Computed values

InGaAsSb (P3m1), (11-20) surface, 6.5 Å film; HSE06; ionization energy: 5.41 eV
WMo₄S₄Se₆, Te at the Se position (Te_Se) (site 1 of 6) in a sheet, sublattice concentration 1/12; HISS (remark: doubtful); ionization energy: 6.23 eV
InAl₃AsSb₃ (Cm), (010) slab, film 8.7 angstroms in thickness; PBEsol; ionization energy: 4.96 eV
CaHOF (Pmn2₁), (100) slab, film 10.6 angstroms in thickness; PBEsol+D3(BJ); ionization energy: 5.84 eV
CaZnO₂ (P3₁21), (10-10) slab, film 6.3 angstroms in thickness; EV93; ionization energy: 4.21 eV
GaSe, As at the Se position (As_Se) in a sheet, sublattice concentration 1/18; PBE0@PBE; ionization energy: 6.19 eV
post-perovskite MgGeO₃ (Cmcm), (110) slab, film 8.1 angstroms in thickness; r2SCAN; ionization energy: 6.39 eV
CuBiS₂ (Fdd2), (100) slab, film 7.6 angstroms in thickness; PBEsol; ionization energy: 4.25 eV
CoOsF₆ (R-3), (11-20) slab, film 10.4 angstroms in thickness; HISS; ionization energy: 8.84 eV
K₂PbSeTe (P2₁/m), (010) slab, film 13.5 angstroms in thickness; PBEsol+D3(BJ); ionization energy: 4.04 eV
ScCuOS (P4/nmm), (101) slab, film 16.5 angstroms in thickness; r2SCAN; ionization energy: 4.50 eV
alpha-cristobalite BeF₂, (001) slab, film 9.9 angstroms in thickness; TPSS; ionization energy: 9.48 eV
CdSiN2 (Pna21), (010) surface, 10.0 Å film; HSE06; ionization energy: 6.19 eV
Y₂ScN₃ (P-3m1), (11-20) slab, film 10.0 angstroms in thickness; HSEsol; ionization energy: 3.53 eV
SnGe5 (P21/m), (001) surface, 10.1 Å film, hydrogen-capped; HSE06; ionization energy: 4.69 eV
rock salt SrS, (001) slab, film 14.9 angstroms in thickness; PBEsol; ionization energy: 4.58 eV
Ge₂SeTe (R3m), ultrathin sheet, thickness 1 layer; HSEsol (remark: doubtful); ionization energy: 4.27 eV
KCNSe (P2₁/c), (010) slab, film 3.7 angstroms in thickness; r2SCAN; ionization energy: 5.58 eV
Ba₂SrIn₂As₄ (C2/m), (010) slab, film 8.7 angstroms in thickness; BEEF-vdW; ionization energy: 3.36 eV
Li2WO4-IV (C2/c), (100) surface, 9.8 Å film; vdW-DF-C09; ionization energy: 5.78 eV
Ga2SnI6 (R3), sheet, 2 layers; rVV10; ionization energy: 5.96 eV
NaNiO₂ (Pmmn), (010) slab, film 9.0 angstroms in thickness; optB88-vdW; ionization energy: 3.97 eV
Tl₅Br₄I (C2/m), (100) slab, film 20.3 angstroms in thickness; AM05; ionization energy: 5.18 eV
wolframite-type MgWO4 (P2/c), (001) surface, 7.4 Å film; PBEsol; ionization energy: 6.92 eV
SrBiSe₂F (P4/nmm), ultrathin sheet, thickness 1 layer; r²SCAN+D3(BJ); ionization energy: 5.32 eV
CdGeTeO₆ (P312), (11-20) slab, film 10.1 angstroms in thickness; HISS; ionization energy: 9.10 eV
RbLi2F3 (I4/mmm), (100) surface, 5.8 Å film; WC; ionization energy: 6.71 eV
H3CdSI3 (P1), sheet, 2 layers; r²SCAN+rVV10 (remark: doubtful); ionization energy: 5.55 eV
TaSe₂H (R3m), ultrathin sheet, 2 monolayers; r²SCAN+D3(BJ); ionization energy: 5.90 eV
Bi2Sb4SeTe8 (Cm), sheet, 2 layers; r²SCAN+D3(BJ) (remark: doubtful); ionization energy: 4.91 eV
AuBiO2, (001) film, about 12 Å thick (on the ordered crystal's own axes), with As for the outermost Bi; HSE06; ionization energy: 6.06 eV
Li₂SrAg₂P₂ (R-3m), (10-11) slab, film 3.7 angstroms in thickness; PBEsol; ionization energy: 3.22 eV